Simulation summary

Task: estimate the DFT (PBEsol) result for W substituting for Hf in HfZrN2 (Pmma) (25% W).
Answer: density of states within about 0.4 eV of the Fermi level 0.325 states/eV per atom

Task: estimate the DFT (PBEsol) result for the neutral N_i defect in NbVN2 (#25) (32-site supercell).
Answer: density of states within about 0.4 eV of the Fermi level 0.198 states/eV per atom

Q: What does optB86b-vdW give for the Zr_Y defect in AlB2-type YB2 (#191) (1/8 substitution)?
A: The density of states within about 0.4 eV of the Fermi level is 0.312 states/eV per atom.

Q: What does DFT (LDA) give for the neutral v_Mg defect in MgAl2 (#164) (27-site supercell)?
A: The density of states within about 0.4 eV of the Fermi level is 0.387 states/eV per atom.

Task: estimate the r²SCAN+rVV10 result for Co5Ag2 (#12).
Answer: density of states within about 0.4 eV of the Fermi level 0.780 states/eV per atom, spin polarisation near the Fermi level -65.93 % and largest spin moment on one atom 2.031 μB

Q: What does DFT (LDA) give for the neutral v_Hf defect in HfTiSe4 (#164) (24-site supercell)?
A: The density of states within about 0.4 eV of the Fermi level is 0.538 states/eV per atom.

Task: estimate the rVV10 result for BaPtSi3 (I4mm).
Answer: density of states within about 0.4 eV of the Fermi level 0.331 states/eV per atom

Q: What does DFT (LDA) give for O substituting for N in Ta2CN (P3m1) (under -3% of biaxial strain in the (0001) plane, 25% O)?
A: The density of states within about 0.4 eV of the Fermi level is 0.462 states/eV per atom.

Q: What does DFT (PBEsol) give for Ta2WMo2C5 (#156)?
A: The density of states within about 0.4 eV of the Fermi level is 0.415 states/eV per atom.

Q: What does DFT (PBE) give for Ga substituting for Al (next to 6 Al, 6 Ni and 1 Pt) in PtNi3Al4 (R3) (6.25% Ga) (remark: doubtful)?
A: The density of states within about 0.4 eV of the Fermi level is 0.274 states/eV per atom.

Q: What does vdW-DF-C09 give for HfTi3Si8 (#38)?
A: The density of states within about 0.4 eV of the Fermi level is 0.287 states/eV per atom.

Task: estimate the DFT (LDA) result for the Cl_C defect (site 1 of 3) in Ta4C3 (#160) (1/12 substitution).
Answer: density of states within about 0.4 eV of the Fermi level 0.399 states/eV per atom

Q: What does DFT (PBEsol) give for the Pb_Sn defect in Mn3Sn (#194) (doped with 25% lead)?
A: The density of states within about 0.4 eV of the Fermi level is 1.105 states/eV per atom, the spin polarisation near the Fermi level is 30.07 %, the net spin moment of the cell is 19.82 μB and the largest spin moment on one atom is 1.660 μB.

Q: What does DFT (PBEsol) give for the neutral B_i defect in pyrite-type SiP2 (24-site supercell)?
A: The density of states within about 0.4 eV of the Fermi level is 0.108 states/eV per atom.

Task: estimate the DFT (PBEsol) result for MgSe2 (#194).
Answer: density of states within about 0.4 eV of the Fermi level 0.159 states/eV per atom

Task: estimate the DFT (r2SCAN) result for Cd substituting for Ga (next to 1 P and 3 Sb) in Ga2PSb (R3m) (25% Cd).
Answer: density of states within about 0.4 eV of the Fermi level 0.170 states/eV per atom